First-principles data

Q: What does PBE0-D3(BJ)//ωB97X-D3(BJ) give for the pre-reactive complex in the gas-phase reaction of MoO<sub>2</sub>Br<sub>2</sub> with Si(CH<sub>3</sub>)(OSiH<sub>3</sub>)<sub>3</sub> to give MoO<sub>2</sub>(CH<sub>3</sub>)Br and SiBr(OSiH<sub>3</sub>)<sub>3</sub> (singlet; second reactant: a molecular model of a methyl; surface modeled: a low-k organosilicate) (remark: not checked against measurements)?
A: The H<sub>rel</sub> (298 K, separated reactants as zero) is -31.7 kJ/mol.

Q: What does HSE give for Ge at the N position in alpha-GaN (charge 0, spin 1/2, about C1 symmetry, nucleus: Ga with 3 N at 1.95 Å and 1 Ge at 2.24 Å, 2.24 Å from the atom with the most spin)?
A: The nuclear quadrupole coupling constant (NQCC) of gallium-69 is -11.6 MHz, the η is 0.02, the N↑ − N↓ in the atom's Voronoi cell is 0.001 electrons, the local s-channel spin population (PAW-sphere projection) is -0.004 electrons, the atomic p spin population ρ<sub>p</sub> (PAW sphere) is -0.006 electrons and the d-orbital spin population in the atom's PAW sphere is 0.004 electrons.

Task: estimate the vdW-DF2 result for TaF<sub>5</sub> on clean Co(0001) (coverage 1.19 per nm², intact).
Answer: shortest bond from adsorbate Ta to surface Co 2.94 Å

Q: What does binary-encounter-Bethe (BEB) theory on Hartree-Fock orbitals with an ωB97M-V threshold give for gaseous GeCl3(dmae) (name: trichloro(2-dimethylaminoethoxy)germane) (remark: not checked against measurements)?
A: The Maxwellian electron-impact ionization rate coefficient at T<sub>e</sub> = 2 eV is 3.5e-16 m³/s, the Maxwellian electron-impact ionization rate coefficient at T<sub>e</sub> = 3 eV is 3.5e-15 m³/s, the Maxwellian electron-impact ionization rate coefficient at T<sub>e</sub> = 5 eV is 2.7e-14 m³/s and the Maxwellian electron-impact ionization rate coefficient at T<sub>e</sub> = 10 eV is 1.5e-13 m³/s.

Q: What does transition-state theory on rev-vdW-DF2//r²SCAN+rVV10 (no better than guessing on published processes) give for the initial uptake of MoCl5 after the inhibitor (dimethylamino)trimethylsilane (100 Pa; a layer with a one-molecule gap in each cell wherever it stays) on bare Mo(110) versus 4H-SiC(0001), with one OH on each top Si atom (precursor at 10 Pa) (remark: this method missed its lab check on sticking probabilities; first steps on ideal surfaces, not a film's selectivity; this approach missed its lab check on selectivity; uptake on Mo(110) may be too high; uptake on hydroxylated SiC may be too high)?
A: The log₁₀ of the uptake-rate ratio of Mo(110) to hydroxylated SiC at 250 °C is 9.4, the log₁₀ of the uptake-rate ratio of Mo(110) to hydroxylated SiC at 400 °C is 8.7 and the log₁₀ of the uptake-rate ratio of Mo(110) to hydroxylated SiC at 550 °C is 8.2.

Task: estimate the harmonic transition-state theory on r²SCAN+rVV10//rev-vdW-DF2 result for the surface reaction CCCCC_ads → CCCC_ads + C<sub>ads</sub> over Mo(110) (remark: the same calculation in rev-vdW-DF2 missed its lab check on barriers).
Answer: log10(k<sub>f</sub>/s⁻¹) at 200 °C 4.4, log10(k<sub>f</sub>/s⁻¹) at 300 °C 6.0, log10(k<sub>f</sub>/s⁻¹) at 400 °C 7.1 and lg(k<sub>rev</sub>/s⁻¹) at 300 °C, site-normalised, unit coverages -1.2

Q: What does CCSD(T)//ωB97X-D3(BJ) give for the gas-phase dissociative electron attachment e⁻ + SnMe3F → SnMe2F + CH3⁻ (remark: not checked against measurements)?
A: The thermochemical onset at 0 K is 2.96 eV.

Q: What does r²SCAN give for As on Si's site next to interstitial H in α-quartz SiO2 (space group P3221) (net spin 1 μB at charge +1 and 0 μB at charge 0, in a metastable form at charge +1) (remark: it has rearranged away from the named sites; one charge is never the lowest (negative U); from an extrapolated curve; such barriers missed their lab check, and real ones can be far lower)?
A: The height of the crossing point above the initial-state minimum in the configuration coordinate diagram, hole capture at q = 0 is 0.07 eV and the nonradiative hole capture barrier in the Marcus approximation, charge state 0 before capture is 0.08 eV.

Task: estimate the r²SCAN+rVV10 result for an individual Cu atom on the (100) surface of Pd (remark: this method missed its lab check on metal adatoms; the slab's magnetism may be an artefact).
Answer: atomic adsorption energy with respect to the isolated atom (negative means binding) -3.774 eV

Q: What does rev-vdW-DF2//r²SCAN+rVV10 give for dicarbonyl(cyclopentadienyl)(ethyl)ruthenium adsorbed on a full inhibitor layer of bis(dimethylamino)dimethylsilane (bound by SiMe2(NMe2)2 → SiC6H17N2* + ½ H2; 1.9 per nm²), less one molecule per cell, on bare Ru(0001) (1.57 nm² cell) (remark: not checked against measurements)?
A: The adsorption energy of the intact molecule, negative when bound is -2.02 eV.

Task: estimate the harmonic transition-state theory on rev-vdW-DF2 result for the reaction MoI<sub>4</sub>* + SiI<sub>3</sub>* → MoI<sub>3</sub>* + SiI<sub>4</sub>* on the Si-terminated tetragonal MoSi<sub>2</sub>(112) surface (remark: this method missed its lab check on barriers; close to its periodic image, so may depend on the cell's size; only an estimate, as no saddle converged).
Answer: log10 k<sub>fwd</sub> (s⁻¹ per site, unit coverages) at 200 °C 7.5, log10 k<sub>fwd</sub> (s⁻¹ per site, unit coverages) at 300 °C 8.5 and log10 k<sub>fwd</sub> (s⁻¹ per site, unit coverages) at 400 °C 9.2

Q: What does HSE06 on r²SCAN geometries give for InGaZnO4 (R3m) with Ti on 11.1% of the In sites (1.4×10²¹ cm⁻³) (crystal with Ga and Zn in separate layers, periodic array of neutral dopants, at the undoped r2SCAN lattice, no spin-orbit coupling) (remark: not checked against measurements)?
A: The conduction-band velocity normalised to the undoped value, after correction for supercell folding, at the energy to which one electron per dopant would fill the band is 0.97, the spectral weight of the unfolded conduction band at the level corresponding to one electron per dopant is 96 %, the Ti contribution to the conduction band at the energy reached by filling it with one electron per dopant is 1.2 % and the replaced-atom character of the undoped conduction band at the energy corresponding to a filling of one electron per dopant is 2.9 %.

Task: estimate the r²SCAN on HSE06 geometries result for a native O interstitial in InGaZnO<sub>4</sub> (space group P2/m) (Ga and Zn ordered in rows, charge -1, spin 1/2, about Cs symmetry, nucleus: O with 1 Ga at 1.92 Å, 2 Zn at 1.95 to 1.96 Å and 1 O at 2.08 Å, part of the defect and with the most spin) (remark: this charge is never the stable one; the state is in doubt).
Answer: oxygen-17 quadrupole coupling constant (QCC) -6.38 MHz and N↑ − N↓ in the atom's Voronoi cell 0.478 electrons

Task: estimate the HSE result for the W interstitial in cubic SrTiO<sub>3</sub> (space group Pm-3m) (with the pure elements as reservoirs) (remark: a lower state may be missing; an unsure finite-size correction; a hybrid suits this metal reservoir poorly; not checked against measurements).
Answer: defect formation energy E^f for a mid-gap Fermi level 0.84 eV, q minimizing the formation energy E<sub>f</sub>(q) at E<sub>F</sub> = E<sub>g</sub>/2 above the VBM 6 e and formation energy at the VBM for charge state +6 -9.15 eV

Task: estimate the ωB97M-V//ωB97X-D3(BJ) result for the gas-phase abstraction reaction of NiCl<sub>2</sub> with CH<sub>3</sub> to give NiCl and CH<sub>3</sub>Cl (remark: this method missed its lab check on activation energies).
Answer: transition-state enthalpy at 298 K (relative to the separated reactants, doublet path, step 1 of 2) -34.7 kJ/mol

Task: estimate the ωB97X-D3(BJ) result for the gas-phase reaction Mo(cyclo[CH2CHCHCHCHCHCH])(CO)2 + SiH3OH → MoH(cyclo[CH2CHCHCHCHCHCH])(OSiH3)(CO)2 (second reactant: a molecular model of a lone silanol, in its smallest model; surface modeled: silica).
Answer: Mo Hirshfeld charge (first reactant) 0.37 e, reacting H-O bond distance in reactant 2 0.96 Å and Mayer bond order of the reacting H-O bond in the second reactant 0.94

Q: What does CCSD(T)//ωB97X-D3(BJ) give for the gas-phase dissociative ionization e⁻ + Hf(OMe) → Hf + OCH3⁺ (rearranged) + 2 e⁻ (remark: not checked against measurements; an atom's spin-orbit lowering may be too small)?
A: The thermochemical onset at 0 K is 12.47 eV.

Q: What does PBE0-D3(BJ) give for the gas-phase reaction Al(NHMe)3 → Al(NHMe)2 + NHMe (remark: not checked against measurements)?
A: The bond dissociation enthalpy at 298 K is 388.5 kJ/mol and the ΔS of reaction at T = 298 K and p = 1 bar is 182 J/(mol K).

Task: estimate the r²SCAN+rVV10//rev-vdW-DF2 result for the CH<sub>2</sub>OH adsorbate on the Al/Ir-terminated IrAl(110) facet (remark: the same calculation in rev-vdW-DF2 missed its lab check).
Answer: ΔE<sub>form</sub> with CH<sub>4</sub>, H<sub>2</sub>O and H<sub>2</sub> gases as the energy reference 0.72 eV

Q: What does detailed balance with unit sticking on r²SCAN+rVV10//rev-vdW-DF2 give for HMe-amd adsorbed on Al/Sc-terminated Al3Sc(111) (HMe-amd: N,N'-dimethylacetamidine) (remark: the same calculation in rev-vdW-DF2 missed its lab check on binding energies)?
A: The log10(k<sub>des</sub>/s⁻¹) at 200 °C is 0.6, the log10(k<sub>des</sub>/s⁻¹) at 300 °C is 3.9 and the log10(k<sub>des</sub>/s⁻¹) at 400 °C is 6.2.

Task: estimate the transition-state theory on HSE06-D3(BJ)//r²SCAN+rVV10 result for the reaction O-H* + Ru(EtCp)2 → O-Ru(EtCp)* + EtCpH (Ru(EtCp)2 = bis(ethylcyclopentadienyl)ruthenium) at a full inhibitor layer of pyridine (bound by pyridine + H* → C5H6N*; 1.4 per nm²) on amorphous TiO2 with 4.1 OH per nm² (1.46 nm² cell, gas at 10 Pa) (remark: not checked against measurements; one patch of a glass that a learned potential made; the reference layer relaxed to a lower form; with estimated vibrations).
Answer: common logarithm of the net per-site reaction rate in s⁻¹ at 150 °C, competition from other reactions ignored -20.7, common logarithm of the net per-site reaction rate in s⁻¹ at 250 °C, competition from other reactions ignored -17.1 and common logarithm of the net per-site reaction rate in s⁻¹ at 350 °C, competition from other reactions ignored -14.6

Q: What does HSE06 ΔSCF give for the mean line of the regular Hf atoms inside the amorphous HfO2 in a stack of HfO2 on In-terminated InAs(001) (remark: one small model of the interface)?
A: The E<sub>B</sub>(Hf 4f, solid, from InAs VBM) − E<sub>B</sub>(Hf 4f, HfF<sub>4</sub> gas, from E<sub>vac</sub>) is -9.39 eV.

Task: estimate the r²SCAN+rVV10 result for a tetragonal PbZr<sub>0.5</sub>Ti<sub>0.5</sub>O<sub>3</sub>(001) film (space group P4mm) between two short-circuited IrO<sub>2</sub>-terminated SrIrO<sub>3</sub>(001) electrodes (17 cation planes thick, ending in PbO, ordered alloy, cubic perovskite SrIrO3 strained to fit the film, abrupt single-domain model, planes counted from the interface that the polarization points away from) (remark: not checked against measurements).
Answer: average atoms-in-molecules (AIM) charge per cation in cation layer 13 1.40 e, average atoms-in-molecules (AIM) charge per cation in cation layer 14 2.46 e, average atoms-in-molecules (AIM) charge per cation in cation layer 15 1.40 e, average atoms-in-molecules (AIM) charge per cation in cation layer 16 2.46 e and average atoms-in-molecules (AIM) charge per cation in cation layer 17 1.38 e

Task: estimate the LDA result for polar o-HfO<sub>2</sub> with 3.12% of the cations replaced by Sr and 1.56% of the O sites left vacant as compensation ((001) film at 0% biaxial strain, one quasi-random Hf31SrO63 cell, single domain, axis 1 the long one and 3 along the polarization as counted from fluorite) (remark: not checked against measurements).
Answer: stiffness coefficient C11 408 GPa, stiffness coefficient C22 391 GPa, stiffness coefficient C33 384 GPa, stiffness coefficient C23 132 GPa, stiffness coefficient C13 131 GPa and stiffness coefficient C12 163 GPa